First-principles data

Formula; Symmetry; System; Functional; Remark; Result; expt.
cadmium tin diphosphide; Pna21; -; r²SCAN; -; net magnetization 0.0 Bohr magnetons per atom; -
SnAlLiS4; I-4; -; HSE06; -; calculated band-gap energy 3.6 eV; -
Mn20TiSi7; R-3; -; r²SCAN; -; "rigidity modulus 102 GPa; elastic modulus 260 GPa"; -
3R-silver cobaltite; -; -; r2SCAN+U; -; net magnetization 0.0 Bohr magnetons per atom; -
alpha-V2O5; Pmmn; -; r2SCAN+rVV10; -; "mass per unit volume 3.50 g/cm³; E_hull (compound itself excluded from the hull) 13 meV atom⁻¹; cohesive energy per atom 5.94 eV per atom"; density = 3.357 g/cm³, cohesive energy = 5.56 eV per atom
GeSi5; Pmma; -; r2SCAN+rVV10; -; mean atomic volume 20 A^3/atom; -
SrSb2Te10; C2221; -; r²SCAN; -; bulk elastic modulus 15 GPa; -
Ca4LiNaSb2O2; Pmm2; -; r2SCAN+rVV10; -; mean atomic volume 22 A^3/atom; -
Ga3N2O2F11; C2/m; -; the Bethe-Salpeter equation for an X-ray absorption spectrum (on r2SCAN's bands); -; BSE-calculated cross-section σ at the first peak of the nitrogen K-edge NEXAFS spectrum 16.09 Mb; -
Th4N4S3; Amm2; temperature: 300; Boltzmann equation in PET-MAD, on a structure that the potential relaxed and DFT didn't; -; "ratio of coherences' conductivity κ_C to total lattice thermal conductivity at 300 K (Boltzmann equation, machine-learned force field) 3.65 %; four-phonon scattering rate normalized to the total rate for heat-carrying phonons at 300 K (BTE with MLP force constants) 7.0 %; Λ_50 at 300 K (phonon BTE, MLIP) 23.0 nm; phonon thermal conductivity along a at 300 K from the BTE with MLIP force constants 8.18 W m⁻¹ K⁻¹; lattice thermal conductivity along the b axis at 300 K from the Boltzmann transport equation with a machine-learning potential 10.44 W m⁻¹ K⁻¹; c-axis phonon thermal conductivity κ_ph at T = 300 K (Boltzmann transport equation, MLFF) 3.00 W m⁻¹ K⁻¹"; -
NaLaFe6Pd2Sb24; R-3; -; PBEsol; -; net magnetization 0.0 Bohr magnetons per atom; -
AlLaN2; I-42d; -; r²SCAN; without LO-TO splitting; top zone-centre optical mode 694 cm^-1; -
Tl2GaSnAs3O12; P213; temperature: 300; r²SCAN; -; c-axis phonon thermal conductivity κ_ph at T = 300 K (Boltzmann transport equation, r²SCAN meta-GGA) 1.06 W m⁻¹ K⁻¹; -
Sc3O2N; P-3m1; -; r²SCAN; -; "rigidity modulus 135 GPa; elastic modulus 329 GPa"; -
Ba10HgPtV6O24; P3; -; r2SCAN+U, from the elastic constants; -; "longitudinal elastic wave velocity of the polycrystalline aggregate 4.07 km s⁻¹; polycrystalline shear wave velocity v_s 2.16 km s⁻¹; Debye characteristic temperature from elastic data 273 K"; -
Ti9AlMg2N12; P2/m; -; r²SCAN; -; "mass per unit volume 4.96 g/cm³; E_hull (compound itself excluded from the hull) 38 meV atom⁻¹; cohesive energy per atom 6.21 eV per atom; density of states at the Fermi level 0.31 per eV per atom"; -
NaAgSbAs; Pna21; temperature: 300; r²SCAN; -; "max. principal κ_L (300 K, BTE, r2SCAN) 0.97 W m⁻¹ K⁻¹; r2SCAN-BTE orientationally averaged lattice thermal conductivity at 300 K in the isotopically pure limit 0.78 W m⁻¹ K⁻¹; r2SCAN BTE 4ph share of heat-carrying phonon scattering at T = 300 K 8.4 %; phonon MFP at 50% of cumulative κ_L at 300 K from the Boltzmann transport equation with r2SCAN 26.8 nm; phononic thermal conductivity κ_ph parallel to the crystallographic a axis at 300 K from the BTE at the r2SCAN level 0.62 W m⁻¹ K⁻¹; b-axis lattice thermal conductivity at 300 K from the Boltzmann transport equation with r2SCAN 0.73 W m⁻¹ K⁻¹"; -
HfSc2B6; P6/mmm; spin-orbit: if heavy; the Boltzmann equation for a metal (on r2SCAN's electron-phonon coupling, with PBEsol's spin-orbit correction); -; "phonon contribution to the electrical resistivity at 300 K at the r2SCAN level, with any spin-orbit coupling (SOC) correction included 9.86 uOhm cm; intrinsic (phonon-limited) resistivity along the easy transport direction at 300 K 9.57 uOhm cm; ratio of the resistivity along the least conductive direction to that along the most conductive 1.10; conduction-electron mean free path at 300 K calculated with r2SCAN plus any correction for spin-orbit interaction 14.5 nm; Drude relaxation time at 300 K (r2SCAN, with any spin-orbit correction) 19.8 fs; ρ(300 K) for 8 nm × 8 nm wire (r2SCAN, SOC-corrected where applicable) 22.7 uOhm cm"; -
SnBa2; C2/m; -; HSE06; -; formation energy per atom -0.7 eV per atom; -
Ti3HfLu4O14; Cc; -; r2SCAN+U; -; formation energy per atom -3.7 eV per atom; -
Pt3Ni3CoFe2; C2; -; r²SCAN; -; mean atomic volume 13 A^3/atom; -
LaPtAl3; I4mm; (112) surface; r²SCAN; -; surface energy σ 1.3 J/m^2; -
LaBaTlSi3O9; Cc; -; HSE06; -; "300 K lattice thermal conductivity (LTC) along a from the Peierls–Boltzmann equation using HSE06 0.72 W m⁻¹ K⁻¹; HSE06-BTE κ_l ∥ b at 300 K 0.67 W m⁻¹ K⁻¹; phonon thermal conductivity along c at 300 K from Boltzmann transport calculations with the HSE06 hybrid functional 0.80 W m⁻¹ K⁻¹; phonon mean free path at 50% cumulative lattice thermal conductivity at 300 K (BTE, HSE06) 12.4 nm; isotopically pure mean κ_L at 300 K (HSE06, BTE) 0.76 W m⁻¹ K⁻¹; Γ_4ph/Γ_total of heat-carrying modes (300 K, BTE, HSE06) 25.2 %"; -
CuAgSiTe3; Cc; temperature: 300, bands: hse06, carriers: holes, doping: 19; phonons at Γ and the response to a field (r2SCAN); -; "zero-frequency dielectric constant ε(0) given to AMSET 14.7; effective polar optical phonon energy ħω_po 21 meV"; -
AlAgP2Se6; P-31c; -; HSE06+D3; relaxed again to a c axis 13% shorter than its try's; "HSE06 maximum zone-center phonon frequency without the non-analytical term correction 514 cm^-1; fraction of the total IR intensity in the strongest line (HSE06) 54 %; integrated molar absorption coefficient of the strongest IR line at the HSE06 level 1194 km/mol per formula unit; HSE06 total integrated infrared absorption intensity per unit volume 10.01 km/mol per Å³; strongest IR-active phonon frequency from the HSE06 hybrid functional 253 cm^-1"; -
Zr2PbCaO6; Pmc21; -; r²SCAN; -; mean atomic volume 14 A^3/atom; -
Al4Ga; R-3m; -; G0W0 from r2SCAN; -; "G0W0 quasiparticle lifetime of electrons 2 eV above the Fermi level 12.6 fs; G0W0 electron inelastic mean free path at 2 eV 18.1 nm; G0W0 electron inelastic mean free path at 5 eV 3.9 nm; inelastic lifetime τ of 2 eV holes in the G0W0 approximation 12.5 fs; G0W0 hole inelastic mean free path at 2 eV 17.9 nm"; -
CoNb2B2; P4/mbm; -; r²SCAN; -; "mass per unit volume 7.81 g/cm³; E_hull (compound itself excluded from the hull) 18 meV atom⁻¹; cohesive energy per atom 6.66 eV per atom; density of states at the Fermi level 0.31 per eV per atom"; -
CuGeSi3As3; Cm; -; r²SCAN; -; net magnetization 0.0 Bohr magnetons per atom; -
Sc2LaTe4; Cmcm; -; r2SCAN+rVV10; -; mean atomic volume 30 A^3/atom; -
BiPbSc3Te; P63mc; -; r2SCAN+rVV10; -; bulk elastic modulus 64 GPa; -
triberyllium dinitride; P213; -; r2SCAN+rVV10; -; net magnetization 0.0 Bohr magnetons per atom; -